Computed values

Crystal	Symmetry	System	Method	Remark	Result
YSF	P-6m2	temperature: 300, grain: 20	Boltzmann equation in r²SCAN	-	Tr(κ$_{L}$)/3 at 300 K from DFT (r2SCAN) and the Boltzmann transport equation 7.39 W m⁻¹ K⁻¹; 300 K lattice thermal conductivity (LTC) in the lowest-κ direction from r2SCAN Boltzmann transport calculations 7.26 W m⁻¹ K⁻¹; lattice thermal conductivity anisotropy ratio κ$_{max}$/κ$_{min}$ at 300 K (BTE, r2SCAN) 1.05; mean phonon Γ/ω at 300 K (r2SCAN BTE) 2.00 %; off-diagonal fraction κ$_{OD}$/κ$_{L}$ at 300 K (BTE, r2SCAN) 2.00 %; r2SCAN orientationally averaged lattice thermal conductivity κ$_{lat}$ for 20 nm grains at 300 K 3.7 W m⁻¹ K⁻¹
Li$_{2}$BeSnTe$_{4}$	Pm	-	r²SCAN+rVV10, with independent particles	-	optical constant k of the film at 248 nm 2.14; film n at 248 nm 2.36
NaBa$_{3}$Ca$_{3}$	I4mm	-	DFT-r2SCAN	-	volume 52.7 Å3/atom
SnTe$_{2}$ (tin ditelluride)	P$\bar{3}$m1	-	r²SCAN+rVV10	-	intraband plasma frequency for a-axis polarisation 2.02 eV; ω$_{p}$,b 2.02 eV; ω$_{p}$,c 2.48 eV; free-carrier plasma frequency along the direction where it is highest 2.48 eV
FeF3	P6322	(11-22) surface	r²SCAN+U	-	γ$_{surf}$ 0.87 J/m²
LuHfPbC	P6$_{3}$mc	-	DFT-r2SCAN	-	bulk resistivity at room temperature 16.2 μΩ-cm
Ca$_{9}$Hg$_{11}$O$_{20}$	P$\bar{1}$	gap: HSE06, wavelength: 589, thickness: 500	r²SCAN with independent particles and HSE06's gap, where absorption reaches 1 per μm	0.74 eV above the gap	absorption onset (α = 1 μm⁻¹) 4.58 eV
AgGaSi2As4	I-4	(211) surface	DFT-r2SCAN	-	γ$_{surf}$ 0.68 J/m²